Computed values

crystal, space group, method, bulk modulus [GPa]
ordered ZnSe0.75Te0.25, Cm, Stillinger-Weber (force field), 74